DFT results

At the DFT (PBEsol) level, hafnium(IV) carbide (R3m, #160) ((112̄0) biaxial strain, ε = -2.4%) shows a strain energy Es of 4.705 meV/atom and an average in-plane stress (σxx + σyy)/2 (tensile > 0) of -1.250 GPa.

At the PW91 level, InCrO₃ (Pna2₁, #33) shows a magnetization M of 0.6 μB per atom.